First-principles data

[DFT-r2SCAN] Zr2W3Re [P6_3/mmc], (11-22) face: surface energy = 3.10 J/m²
[DFT-r2SCAN] Zr3Si [P42/n], (211) surface: surface energy = 1.97 J/m²
[DFT-r2SCAN] Ca2GaSi3 [Imm2], (010) surface: surface energy = 0.81 J/m²
[DFT-r2SCAN] RhNbO4 [Pbcn], (101) surface: surface energy = 1.38 J/m²
[DFT-r2SCAN] Nb5WOs2 [R-3m], (0001) face: surface energy = 3.01 J/m²
[DFT-r2SCAN] LaLu(BO3)2 [R-3], (01-12) face: surface energy = 0.92 J/m²
[r2SCAN+rVV10] IrOsSbTeS2 [Pca21], (001) surface (remark: may be polar): surface energy = 1.47 J/m²
[DFT-r2SCAN] PtZn3 [I4/mmm], (112) face: surface energy = 1.16 J/m²
[DFT-r2SCAN] VCoNi2 [Cmcm], (041) surface: surface energy = 2.78 J/m²
[DFT-r2SCAN] Ti2TaO2N [P3121], (10-11) surface: surface energy = 2.14 J/m²
[r2SCAN+rVV10] W3Te4 [R-3], (01-12) face: surface energy = 0.59 J/m²
[DFT-r2SCAN] LaRuSi2 [Cmcm], (150) face: surface energy = 1.33 J/m²